Computed values

At the HSE06@PBE level, SnGeSi2O8 in P3m1 shows a theoretical minimum vertical band gap of 5.036 eV. According to DFT-PBE, zinc-blende MgSe in F-43m has a volume of 27.0 A^3/atom. According to DFT (LDA), CdCu3S4 in P3m1 has an electronic DOS in a window of about ±0.2 eV centered on the Fermi energy of 0.627 states/eV per atom, a Hill-averaged shear modulus GH of 15.12 GPa, a VRH Young's modulus of 43.07 GPa, an elastic constant C11 of 110.4 GPa, an elastic constant C12 of 84.65 GPa and an elastic constant C13 of 78.32 GPa. At the DFT-PBE level, ZrSi5N8 in R-3m shows an orientationally averaged effective hole mass (harmonic average) of 0.634 m_0. According to DFT-PBE, InGaNAs in Pm has an electronic DOS in a window of about ±0.4 eV centered on the Fermi energy of 0.115 states/eV per atom. According to rev-vdW-DF2, ZrTi3O8 in P-4m2 (-3.6% biaxial strain in the (110) plane) has a volume of 11.8 A^3/atom. According to rev-vdW-DF2, MoTiS2Se2 in P3m1 has a volume of 19.5 A^3/atom. Experiment gives ZnO (wurtzite, P63mc) a formation enthalpy of -350.5 kJ/mol (298.15 K). According to DFT (LDA), zinc-blende ZnO has a heat of formation of -1.70 eV per atom. According to DFT-HSE06, ZnSiN2 in R3m (+3% (10-10) biaxial strain) has a theoretical band gap of 1.66 eV. At the DFT-PBEsol level, ordered Hf0.5Zr0.5C in Imma shows a volume of 12.5 A^3/atom. At the DFT (LDA) level, NbSeTe in P-3m1 shows a theoretical band gap of 0.00 eV. At the DFT-PBE level, Ag3ClBr2 in P-3m1 (remark: doubtful) shows an orientationally averaged effective hole mass (harmonic average) of 0.619 m_0. According to DFT-r2SCAN, NaTaS3 in Cc (2 GPa) has a volume of 20.8 A^3/atom. At the DFT-PBEsol level, ordered ZnS0.5Se0.5 in R3m (+1.6% strain applied along the [0001] axis) shows a volume of 21.0 A^3/atom. According to GFN1-xTB (tight binding), ordered Sn0.125Si0.375Ge0.5 in I-42m has a volume of 24.0 A^3/atom. Measurements on InGaZnO4 (amorphous) find a density of 5.9 g/cm³ (film, X-ray reflectivity). At the DFT-PBEsol level, InGaZnO4 in R3m shows a cell parameter a of 3.312 Å, a c of 25.74 Å, a theoretical density of 6.393 g/cm3 and a nearest-neighbor distance averaged over all atoms of 1.982 Å. According to DFT-PBEsol, Hf3NbAlSi3 in Pm has a heat of formation of -0.74 eV per atom. In the lab, AlN (P63mc) shows a formation enthalpy of -76.5 kcal/mol (298 K). According to DFT (LDA), B1 AlN has a heat of formation of -1.59 eV per atom. According to DFT-PBEsol, Ga2Al2N3As in Pm (-2% uniaxial strain along [100]) has an electronic DOS in a window of about ±0.2 eV centered on the Fermi energy of 0.041 states/eV per atom, a strain-induced change in total energy of 3.717 meV atom⁻¹ and a σ (uniaxial, tension positive) of -4.483 GPa. Experiment gives CdS (zincblende, F-43m) at ambient pressure a band gap of 2.37 eV. At the HSE06@PBE level, zinc-blende CdS in F-43m (2 GPa) shows a theoretical minimum vertical band gap of 2.102 eV. According to PBE+D3(BJ), SbNbP2Cl2 in P3m1 has a theoretical band gap of 0.00 eV. At the DFT-PBEsol level, TiCoCu in Imma shows an electronic DOS in a window of about ±0.2 eV centered on the Fermi energy of 1.020 states/eV per atom. At the r2SCAN+rVV10 level, a sheet of BP shows an ionization potential (IP) of 5.27 eV. According to DFT-PBEsol, SnWO5 in Pmn21 has a first-shell O bond distance (max.) of 2.067 Å.